crystal; symmetry; system; theory; remark; result
polar orthorhombic HfO₂; Pca2₁; Cr interstitial (Crᵢ), in the lowest form on its migration path; HSE; "the supercell may bias an open shell's anisotropy; not checked against measurements"; "lowest principal value of the force dipole tensor at defect charge q = 0 (positive when it dilates the crystal) 12.2 eV; intermediate eigenvalue of the elastic dipole tensor in charge state 0 (positive for lattice expansion) 15.2 eV; largest principal value of the elastic dipole tensor in charge state 0 (positive for lattice expansion) 17.4 eV"
4H-SiC; P6₃mc; vanadium on the Si site paired with Sc on the Si site, in its lowest form at each charge; r²SCAN; not checked against measurements; "minimum eigenvalue of the elastic dipole tensor P(q = -1), electron chemical potential at the VBM (positive for a defect that expands the host) 16.7 eV; elastic dipole P_mid (intermediate eigenvalue, positive for outward expansion of the crystal), charge -1, EF = VBM 18.2 eV; most positive principal value of the elastic dipole tensor for charge state -1, Fermi level pinned at the VBM (positive for an expansive defect) 22.5 eV"
MgO; -; Sc on the Mg site paired with Na on the Mg site (Sc_Mg–Na_Mg), in its lowest form at each charge; DD-r²SCAN; not checked against measurements; "lowest principal value of the force dipole tensor at defect charge q = 0 (positive when it dilates the crystal) 9.3 eV; intermediate eigenvalue of the elastic dipole tensor in charge state 0 (positive for lattice expansion) 9.3 eV; largest principal value of the elastic dipole tensor in charge state 0 (positive for lattice expansion) 9.9 eV"
alpha-Al₂O₃; R-3c; Al monovacancy paired with Zn on the Al site (V_Al–Zn_Al), in its lowest form at each charge; HSE; "the supercell may bias an open shell's anisotropy; not checked against measurements"; "minimum eigenvalue of the elastic dipole tensor P(q = -2), electron chemical potential at the VBM (positive for a defect that expands the host) 6.4 eV; elastic dipole P_mid (intermediate eigenvalue, positive for outward expansion of the crystal), charge -2, EF = VBM 20.3 eV; most positive principal value of the elastic dipole tensor for charge state -2, Fermi level pinned at the VBM (positive for an expansive defect) 23.5 eV"
Au; -; Mg-vacancy complex (V_Au–Mg_Au), in the lowest form on its migration path; r²SCAN; "a rival form or path lies close; the same calculation in PBEsol missed its lab check"; "lowest principal elastic dipole moment (positive sign: defect expands the lattice) -8.4 eV; intermediate eigenvalue of the elastic dipole tensor (positive for lattice expansion) -8.3 eV; highest principal component of the elastic dipole tensor, P_max (positive for expansion of the host) -8.3 eV"
GaN; -; interstitial Ga paired with Cd on the Ga site (Gaᵢ–Cd_Ga), in its lowest form at each charge; DD-r²SCAN; not checked against measurements; "minimum eigenvalue of the elastic dipole tensor P(q = +2), electron chemical potential at the VBM (positive for a defect that expands the host) 25.6 eV; elastic dipole P_mid (intermediate eigenvalue, positive for outward expansion of the crystal), charge +2, EF = VBM 26.7 eV; most positive principal value of the elastic dipole tensor for charge state +2, Fermi level pinned at the VBM (positive for an expansive defect) 28.9 eV"
bixbyite In₂O₃; -; In monovacancy paired with Ga on the In site (V_In–Ga_In), in its lowest form at each charge; HSE; not checked against measurements; "minimum eigenvalue of the elastic dipole tensor P(q = -1), electron chemical potential at the VBM (positive for a defect that expands the host) -14.4 eV; elastic dipole P_mid (intermediate eigenvalue, positive for outward expansion of the crystal), charge -1, EF = VBM -6.6 eV; most positive principal value of the elastic dipole tensor for charge state -1, Fermi level pinned at the VBM (positive for an expansive defect) -3.6 eV"
CdTe; -; Te monovacancy paired with P on the Te site (V_Te–P_Te), in the lowest form on its migration path; HSE; not checked against measurements; "minimum eigenvalue of the elastic dipole tensor P(q = +1), electron chemical potential at the VBM (positive for a defect that expands the host) 2.1 eV; elastic dipole P_mid (intermediate eigenvalue, positive for outward expansion of the crystal), charge +1, EF = VBM 2.2 eV; most positive principal value of the elastic dipole tensor for charge state +1, Fermi level pinned at the VBM (positive for an expansive defect) 2.9 eV"
alpha-quartz SiO₂; -; Sn on the Si site paired with S on the O site (Sn_Si–S_O), in its lowest form at each charge; r²SCAN; not checked against measurements; "lowest principal value of the force dipole tensor at defect charge q = 0 (positive when it dilates the crystal) 3.7 eV; intermediate eigenvalue of the elastic dipole tensor in charge state 0 (positive for lattice expansion) 9.1 eV; largest principal value of the elastic dipole tensor in charge state 0 (positive for lattice expansion) 14.4 eV"
diamond cubic Si; Fd-3m; Au on Si's site next to interstitial O, in its lowest form at each charge; r²SCAN; -; "lowest principal value of the force dipole tensor at defect charge q = 0 (positive when it dilates the crystal) 0.1 eV; intermediate eigenvalue of the elastic dipole tensor in charge state 0 (positive for lattice expansion) 4.6 eV; largest principal value of the elastic dipole tensor in charge state 0 (positive for lattice expansion) 19.8 eV"
bixbyite Y₂O₃; -; H interstitial paired with Ge on the Y site (Hᵢ–Ge_Y), in its lowest form at each charge; DD-r²SCAN; not checked against measurements; "lowest principal value of the force dipole tensor at defect charge q = 0 (positive when it dilates the crystal) 4.1 eV; intermediate eigenvalue of the elastic dipole tensor in charge state 0 (positive for lattice expansion) 7.0 eV; largest principal value of the elastic dipole tensor in charge state 0 (positive for lattice expansion) 9.7 eV"
wurtzite AlN; P63mc; C on N's site next to Y on Al's site, in its lowest form at each charge; HSE; not checked against measurements; "minimum eigenvalue of the elastic dipole tensor P(q = +3), electron chemical potential at the VBM (positive for a defect that expands the host) 15.8 eV; elastic dipole P_mid (intermediate eigenvalue, positive for outward expansion of the crystal), charge +3, EF = VBM 19.0 eV; most positive principal value of the elastic dipole tensor for charge state +3, Fermi level pinned at the VBM (positive for an expansive defect) 38.5 eV"
rutile SnO₂; P4₂/mnm; Zn on the Sn site paired with N on the O site (Zn_Sn–N_O), in its lowest form at each charge; DD-r²SCAN; "the supercell may bias an open shell's anisotropy; not checked against measurements"; "lowest principal value of the force dipole tensor at defect charge q = 0 (positive when it dilates the crystal) -0.6 eV; intermediate eigenvalue of the elastic dipole tensor in charge state 0 (positive for lattice expansion) 5.7 eV; largest principal value of the elastic dipole tensor in charge state 0 (positive for lattice expansion) 11.9 eV"
C; Fd-3m; O on C's site next to S on C's site, in its lowest form at each charge; DD-r²SCAN; -; "minimum eigenvalue of the elastic dipole tensor P(q = +1), electron chemical potential at the VBM (positive for a defect that expands the host) 18.4 eV; elastic dipole P_mid (intermediate eigenvalue, positive for outward expansion of the crystal), charge +1, EF = VBM 31.7 eV; most positive principal value of the elastic dipole tensor for charge state +1, Fermi level pinned at the VBM (positive for an expansive defect) 50.9 eV"
GaAs; -; S on the As site paired with C on the As site (S_As–C_As), in its lowest form at each charge; DD-r²SCAN; -; "lowest principal value of the force dipole tensor at defect charge q = 0 (positive when it dilates the crystal) -14.5 eV; intermediate eigenvalue of the elastic dipole tensor in charge state 0 (positive for lattice expansion) -14.4 eV; largest principal value of the elastic dipole tensor in charge state 0 (positive for lattice expansion) -12.5 eV"
anatase TiO₂; -; Y on the Ti site paired with Mg on the Ti site (Y_Ti–Mg_Ti), in its lowest form at each charge; DD-r²SCAN; "the pair may not be bound; not checked against measurements"; "minimum eigenvalue of the elastic dipole tensor P(q = -3), electron chemical potential at the VBM (positive for a defect that expands the host) 19.8 eV; elastic dipole P_mid (intermediate eigenvalue, positive for outward expansion of the crystal), charge -3, EF = VBM 32.6 eV; most positive principal value of the elastic dipole tensor for charge state -3, Fermi level pinned at the VBM (positive for an expansive defect) 34.4 eV"